[r²SCAN+D3(BJ)] Ga5Al3Te3Se5 (P3m1): ΔEf = -0.59 eV per atom
[HSE06+D3] triclinic C4H8N2O2Se (P-1, #2), -1% biaxial strain in the (010) plane: mean atomic volume = 9.8 Å³ per atom
[PBEsol] rhombohedral MgHgZn2Te4 (R3m, #160): CBM effective mass = 0.06 mₑ
[r²SCAN+rVV10] triclinic NbCrPt14 (P-1, #2): theoretical band gap Eg = 0.00 eV
[HSE06] monoclinic Co4Pt3Mn2 (C2/m, #12), -3.6% biaxial strain in the (001) plane: average DOS within approximately ±0.2 eV of the Fermi level = 0.299 states/eV per atom, spin polarization around the Fermi energy = -28.99 %, highest spin magnetic moment among all atomic sites = 3.852 μB
[LDA] orthorhombic C7BrF4N (Pna21, #33), at 3 GPa: CBM effective mass = 2.48 mₑ
[r2SCAN] orthorhombic Fe5PdNi6 (Cmmm, #65) (remark: doubtful: it includes the strain energy of another functional's geometry): ΔEf = -0.08 eV per atom
[WC] SnC (P63mc): theoretical band gap Eg = 0.86 eV
[r2SCAN] trigonal Ba3Ta2CrO9 (P-3m1, #164), +2% uniaxial strain along [0001]: net magnetic moment μ = 0.13 μB/atom
[WC] NbFeAs (P-62m) (remark: not the ground state; doubtful: it includes the strain energy of another functional's geometry): ΔEf = -0.48 eV per atom
[PBEsol] Ta2Ru4CoNi (P4/mmm), -3% uniaxial strain along [001]: average DOS within approximately ±0.2 eV of the Fermi level = 1.046 states/eV per atom, uniaxial normal stress (compression negative) = -5.237 GPa
[LDA] zinc-blende SiGe (F-43m): mean atomic volume = 20.8 Å³ per atom
[PBEsol] B11 TiAu, +1.6% uniaxial strain along [001], other dimensions held: average DOS within approximately ±0.2 eV of the Fermi level = 0.517 states/eV per atom, Fermi-surface average of vF = 4.012 10⁵ m/s, strain energy per atom = 2.826 meV per atom, uniaxial normal stress (compression negative) = 3.359 GPa
[PBEsol] tetragonal BaZrP2 (P4/nmm, #129): mean atomic volume = 27.7 Å³ per atom
[MACE-MPA-0 (machine-learned potential)] tetragonal HfZrIr2Co2Tl2 (P-4m2, #115): ΔEf = -0.19 eV per atom
[r²SCAN+rVV10] monoclinic NiSbSe4 (C2/m, #12), at 1 GPa: average DOS within approximately ±0.2 eV of the Fermi level = 0.614 states/eV per atom
[GAM] PbCoS2 (P4/nmm), spins alternating (110) planes: theoretical band gap Eg = 0.00 eV
[PBEsol] Tl2SbBi (P-4m2): mean atomic volume = 38.5 Å³ per atom
[HSE06+D3(BJ)] rhombohedral TiSnTaS6 (R3, #146), -0.8% biaxial strain in the (0001) plane: average DOS within approximately ±0.2 eV of the Fermi level = 0.143 states/eV per atom, strain energy per atom = 1.446 meV per atom, average in-plane normal stress (+ tensile, − compressive) = -1.459 GPa
[HSE06] tetragonal Ba2RuHgN (P4/mmm, #123): C33 = 275.5 GPa, C44 = 21.43 GPa, polycrystalline Poisson's ratio ν (Hill average) = 0.285, longitudinal wave velocity of the polycrystalline aggregate = 3.627 km s⁻¹, polycrystalline shear wave velocity = 1.989 km s⁻¹, Debye temperature ΘD from the average sound velocity = 223.5 K
[r2SCAN] orthorhombic Ba4BiI5 (Immm, #71), +1.12% shear strain between [010] and [001]: hole effective mass (harmonic mean over directions) = 0.669 mₑ, strain energy per atom = 0.066 meV per atom, shear component of the stress tensor = 0.040 GPa
[r2SCAN] orthorhombic MgZn3SeTe3 (Amm2, #38): mean atomic volume = 28.3 Å³ per atom
[r²SCAN+rVV10] tetragonal Hf2FePtSb2 (I-42d, #122), +2.4% biaxial strain in the (001) plane: CBM effective mass = 2.95 mₑ
[PBEsol+SOC] LaMnP2 (R-3m): average DOS within approximately ±0.2 eV of the Fermi level = 0.730 states/eV per atom, highest spin magnetic moment among all atomic sites = 2.954 μB, maximum magnitude of the site-projected orbital moment = 0.010 μB
[PBEsol] monoclinic Zr2CoGe (P21/m, #11), -1% biaxial strain in the (010) plane: average DOS within approximately ±0.2 eV of the Fermi level = 0.945 states/eV per atom, strain energy per atom = 1.970 meV per atom, average in-plane normal stress (+ tensile, − compressive) = -1.734 GPa
[PBEsol] monoclinic Ti3Al7 (C2/m, #12): average DOS within approximately ±0.2 eV of the Fermi level = 0.479 states/eV per atom
[HSE06] monoclinic LiSc2OsO6 (P21/c, #14): net magnetic moment μ = 0.30 μB/atom
[PET-OMat-S (machine-learned potential)] Zr4HfMoN6 (C2/m): ΔEf = -1.31 eV per atom
[LDA] cubic SiCl4 (I-43m, #217), at 1.5 GPa: CBM effective mass = 0.73 mₑ
[GFN1-xTB (tight binding)] trigonal SiC (P3m1, #156), +2.25% shear strain between [11-20] and [0001]: CBM effective mass = 0.60 mₑ; vs observed: unstrained SiC (α, P63mc): electron mass 0.6 m_e (averaged effective mass)
[MS-B86bl] Re5Si (Cmmm): theoretical band gap Eg = 0.00 eV
[HSE06] Na2CdSiSe4 (I-42m): ΔEf = -0.86 eV per atom